First-principles data

- CoAuSn2 in P-3m1: DFT-PBEsol density 10.81 g/cm³, energy above competing phases 6 meV/atom, states at Fermi level 0.54 per eV per atom
- Y2Ge3 in P-1: DFT (r2SCAN) density 6.08 g/cm³, energy above competing phases 30 meV/atom, cohesive energy 4.78 eV/atom, states at Fermi level 0.36 per eV per atom
- Cu₆MgS₆ in R3̄m: DFT (r2SCAN) density 4.63 g/cm³, energy above competing phases 31 meV/atom, cohesive energy 3.76 eV/atom, states at Fermi level 0.38 per eV per atom
- Er₂Zr₃Sn₄ in P2₁/c: DFT (r2SCAN) density 8.20 g/cm³, energy above competing phases -14 meV/atom, states at Fermi level 0.62 per eV per atom
- MgZnSeS in P3m1: r2SCAN+rVV10 density 3.69 g/cm³, energy above competing phases 39 meV/atom, cohesive energy 3.54 eV/atom
- BaMnRuP₂ in P4/nmm: DFT (r2SCAN) density 5.72 g/cm³, energy above competing phases 4 meV/atom, cohesive energy 4.73 eV/atom, states at Fermi level 0.26 per eV per atom
- Sc₂TaC₃ in Immm: DFT (r2SCAN) density 7.11 g/cm³, energy above competing phases 74 meV/atom, cohesive energy 7.15 eV/atom, states at Fermi level 0.36 per eV per atom
- ZrPdSi in Pnma, no spin: DFT (r2SCAN) density 7.61 g/cm³, cohesive energy 5.86 eV/atom, states at Fermi level 0.073 per eV per atom
- HgZn4TeSe4 in I-4m2: r2SCAN+rVV10 density 6.08 g/cm³, energy above competing phases 64 meV/atom, cohesive energy 2.71 eV/atom
- ScZrN₂ in P4/mmm: DFT (r2SCAN) density 5.83 g/cm³, energy above competing phases -7 meV/atom, cohesive energy 6.93 eV/atom, states at Fermi level 0.21 per eV per atom
- Mn4RhS8 in C2/m: DFT (r2SCAN) density 4.22 g/cm³, energy above competing phases 44 meV/atom, cohesive energy 4.03 eV/atom
- Mg₂Pd₅Cu in Pbam: DFT (r2SCAN) density 9.06 g/cm³, energy above competing phases 14 meV/atom, cohesive energy 3.94 eV/atom, states at Fermi level 0.46 per eV per atom
- TaRu₇ in P6̄m2: BEEF-vdW density 12.79 g/cm³, energy above competing phases 26 meV/atom, states at Fermi level 1.12 per eV per atom
- C₂N₂ in Pbca: r2SCAN+rVV10 density 1.35 g/cm³, energy above competing phases 748 meV/atom, cohesive energy 5.53 eV/atom
- LuTaO₄ in Pbcn: r2SCAN+rVV10 density 9.09 g/cm³, cohesive energy 7.60 eV/atom; vs expt.: LuTaO4 (phase not stated): density 9.75 g/cm³
- AlSbO₃ in R3m: r2SCAN+rVV10 density 5.81 g/cm³, energy above competing phases 114 meV/atom, cohesive energy 5.30 eV/atom